compound, system, theory, remark, result
amorphous HfO₂ surface with an OH density of 6.7 nm⁻², "reaction O-[C2H6ClSi]* + HfCl4 → O-HfCl3* + [C2H6ClSi]Cl at a full inhibitor layer of dichlorodimethylsilane (bound by SiMe2Cl2 + H* → SiC2H6Cl* + HCl; 3.3 per nm²), less one molecule per cell,, 1.19 nm² supercell", HSE06-D3(BJ)//r²SCAN+rVV10, not checked against measurements; an unconfirmed saddle; one patch of a glass that a learned potential made, E_TS relative to the separated reactants 0.56 eV; barrier height measured from the adsorbed state 1.89 eV
"Cu (111), bare", "reaction C4H11O3Si* + H2 → Si(nBu)(OH)3 + H* at a full inhibitor layer of butyltrihydroxysilane (bound by Si(nBu)(OH)3 → SiC4H11O3* + ½ H2; 5.4 per nm²), 1.48 nm² supercell", r²SCAN+rVV10, this method missed its lab check on layers' densities and losses; the reference surface relaxed to a lower form; the saddle may be that of another motion; the top comes before the co-reactant splits, E_TS relative to the separated reactants 1.14 eV; largest step barrier relative to a minimum on the path 0.98 eV
amorphous SiO₂ surface with an OH density of 4.1 nm⁻², "reaction [C2H3O2]* + Mo(MeCp)(CO)2(NO) → [C2H3O2]Mo(MeCp)(CO)(NO)* + CO (Mo(MeCp)(CO)2(NO) = dicarbonyl(methylcyclopentadienyl)(nitrosyl)molybdenum) at a full inhibitor layer of acetic acid (bound by AcOH + OH* → C2H3O2* + H2O; 3.4 per nm²), less one molecule per cell,, 1.45 nm² supercell", rev-vdW-DF2//r²SCAN+rVV10, "not checked against measurements; from a constrained structure, not a true saddle; one patch of a glass that a learned potential made; the slab has a lower form", E_TS relative to the separated reactants 0.94 eV; barrier height measured from the adsorbed state 1.56 eV
"Ru (0001), bare", "reaction HfCp2Me2 → C12H15Hf* + H* (by C-H scission; HfCp2Me2 = bis(cyclopentadienyl)dimethylhafnium) at a full inhibitor layer of bis(dimethylamino)dimethylsilane (bound by SiMe2(NMe2)2 → SiC6H17N2* + ½ H2; 1.9 per nm²), less one molecule per cell,, 1.57 nm² supercell", r²SCAN+rVV10, not checked against measurements, "E_TS relative to the separated reactants -1.02 eV; barrier height measured from the adsorbed state 0.50 eV; ΔE_TS, inhibited minus uninhibited surface, each at its best site 0.36 eV; ΔE_rxn (separated reactants → adsorbed products) -1.87 eV"
bare W(110), "reaction Ru(EtCp)2 → C14H17Ru* + H* (by C-H scission; Ru(EtCp)2 = bis(ethylcyclopentadienyl)ruthenium) at a full inhibitor layer of aniline (bound by aniline → C6H6N* + ½ H2; 2.7 per nm²), less one molecule per cell,, 1.48 nm² cell", r²SCAN+rVV10, not checked against measurements; a higher saddle may lie on the way; a spectator ligand has slipped on or left its metal; an unconfirmed saddle, "E_TS relative to the separated reactants -0.28 eV; barrier height measured from the adsorbed state 0.84 eV; ΔE_TS, inhibited minus uninhibited surface, each at its best site 3.74 eV"
clean TiN(100), "reaction Ru(tmm)(CO)3 → Ru(tmm)(CO)2* + CO* (Ru(tmm)(CO)3 = tricarbonyl(trimethylenemethane)ruthenium) at a full inhibitor layer of p-toluidine (bound by toluidine → C7H8N* + ½ H2; 5.6 per nm²), 1.78 nm² supercell", rev-vdW-DF2//r²SCAN+rVV10, "not checked against measurements; a surface atom is drawn up, over an unknown barrier; from a constrained structure, not a true saddle; its electronic state is in doubt", "E_TS relative to the separated reactants 6.46 eV; barrier height measured from the adsorbed state 6.76 eV; ΔE_TS, inhibited minus uninhibited surface, each at its best site 6.76 eV"